Computed values

## SnMn4C2As (P-6m2)
DFT (PBEsol) results
remark: not the ground state
incompressibility: 188 GPa